First-principles data

Compound & Space group & Functional & Theoretical E_gap [eV] \\
\hline
ZnBeGe2N4 & Pc & HSE06 & 3.99 \\
Cs12Pb11CuBr24Cl12 & P-1 & HSEsol & 1.96 \\